DFT results

Q: What does PBE give for BCFe in #186 ((11-20)-plane biaxial strain: -1%)?
A: The lattice strain perpendicular to the (11-20) planes is 0.240 %.

Task: estimate the PBEsol result for ordered Sc0.4In0.2Al0.4N in #160 (R3m ordering, 25% unlike pairs).
Answer: total energy with respect to the R-3m configuration with 0% unlike-atom pairs -18.47 meV atom⁻¹